## SrCaMoTe4 (Pnma)
r²SCAN results
theoretical band gap: 0.61 eV

## Al2MoO5 (Pnnm)
r²SCAN results
theoretical band gap: 0.39 eV

## BiSbCl8 (P2)
HSE results
theoretical band gap: 2.29 eV

## DyTiGe3 (P63/mmc)
r²SCAN results
remark: 4f levels left out
theoretical band gap: 0.00 eV

## TiVO7N (Pbca, #61)
r2SCAN+rVV10 results
theoretical band gap: 2.63 eV

## CrNb12O10 (I4mm)
r²SCAN results
theoretical band gap: 0.00 eV

## PtLaPO (P4/nmm, #129)
r2SCAN+rVV10 results
theoretical band gap: 0.00 eV

## SnBa4C3 (P21/m, #11)
r²SCAN results
theoretical band gap: 0.00 eV

## TaGe (Cmcm, #63)
r²SCAN results
theoretical band gap: 0.00 eV

## K2LiSb3O9 (P-3)
an optimally tuned hybrid with spin-orbit coupling results
theoretical band gap: 5.36 eV

## RuO3 (P21, #4)
HSE06+D3 results
theoretical band gap: 1.69 eV

## Bi2FeMoO7 (P41)
HSE results
theoretical band gap: 0.98 eV

## BeZnMgO3 (P61, #169)
r²SCAN results
theoretical band gap: 3.69 eV

## Cu3Pd4V (Im-3m, #229)
r²SCAN results
theoretical band gap: 0.00 eV

## W2Fe4MgBa5KRbO19 (P63mc, #186)
HSE results
theoretical band gap: 3.27 eV

## GaFe3O4F4 (P21/m, #11)
r2SCAN+U results
theoretical band gap: 2.58 eV

## GaLi5S4 (P3121, #152)
r2SCANh results
theoretical band gap: 3.54 eV

## MgSc2SiO6 (Pbcm), no spin
r2SCAN+U results
theoretical band gap: 2.65 eV

## VHfO3 (R3c, #161)
r2SCAN+U results
theoretical band gap: 2.49 eV

## WFrCl7 (P1, #1)
r²SCAN results
theoretical band gap: 0.43 eV

## Cs4CNBr3 (Aem2, #39)
HSE results
theoretical band gap: 5.78 eV

## Mn3Ni2O8 (C2/m, #12)
r²SCAN results
theoretical band gap: 0.99 eV

## Zn2AuSbO6 (Pbam)
r2SCAN+rVV10 results
theoretical band gap: 1.03 eV

## Al3CuO5 (C2/m, #12)
r²SCAN results
theoretical band gap: 2.55 eV